Mg$_6$Pd$_3$Sn(001) slab [#123] by DFT-r2SCAN -> surface energy 0.62 J/m2
LiAg$_3$(100) slab [#221] by DFT-r2SCAN -> surface energy 0.91 J/m2
Sc$_2$SiBSe(11-28) slab [#194] by DFT-r2SCAN -> surface energy 1.18 J/m2
PbSiF$_6$(001) slab [#132] by r2SCAN+rVV10 -> surface energy 0.49 J/m2
Cs2LiAs7 [R3m], (11-20) surface by r2SCAN+rVV10 -> surface energy 0.27 J/m2
B$_6$TeO$_{12}$(11-23) slab [#148] by DFT-r2SCAN -> surface energy 0.77 J/m2
ordered Hf$_{1.5}$Zr$_{1.5}$N$_4$(010) slab [#59] by DFT-r2SCAN (remark: may be polar) -> surface energy 1.79 J/m2
Ca$_2$Cu$_3$Zn$_8$Al$_6$(10-11) slab [#166] by DFT-r2SCAN -> surface energy 1.09 J/m2
chalcopyrite CdSnAs$_2$(101) slab [#122] by r2SCAN+rVV10 -> surface energy 0.69 J/m2
Ti$_3$SnO$_8$(20-1) slab [#12] by DFT-r2SCAN -> surface energy 0.34 J/m2
MgAl$_3$GeN$_5$(101) slab [#20] by DFT-r2SCAN -> surface energy 2.25 J/m2
Sc4Ru2ZnAl [P4/mmm], (110) surface by DFT-r2SCAN -> surface energy 1.73 J/m2
Cs$_2$(NO$_3$)I(001) slab [#62] by DFT-r2SCAN -> surface energy 0.13 J/m2
Sr$_2$Mn$_2$BiSbH$_2$(110) slab [#99] by DFT-r2SCAN -> surface energy 0.98 J/m2
MoZn2 [P63/mmc], (10-10) surface by DFT-r2SCAN -> surface energy 2.03 J/m2
Co3Sn2Ge [P6/mmm], (20-21) surface by DFT-r2SCAN -> surface energy 1.12 J/m2
Ca$_4$GeSi$_3$N$_8$(101) slab [#81] by DFT-r2SCAN (remark: may be polar) -> surface energy 1.72 J/m2
LaPdSi$_3$(101) slab [#107] by DFT-r2SCAN -> surface energy 1.23 J/m2
HgGaAlSiAs$_4$(100) slab [#16] by DFT-r2SCAN (remark: may be polar) -> surface energy 0.68 J/m2
Zr2Nb [P-3m1], (11-20) surface by DFT-r2SCAN -> surface energy 1.73 J/m2
SiC(210) slab [#61] by DFT-r2SCAN -> surface energy 2.75 J/m2; vs experiment: SiC (hexagonal, P63mc): mean surface energy 3 J/m²
Rb6PdGe4Cl24 [C2/m], (11-2) surface by DFT-r2SCAN -> surface energy 0.08 J/m2
Cu$_2$CdGeTe$_3$S(010) slab [#8] by r2SCAN+rVV10 -> surface energy 0.61 J/m2
PbSn$_3$O$_8$(110) slab [#21] by r2SCAN+rVV10 -> surface energy 1.34 J/m2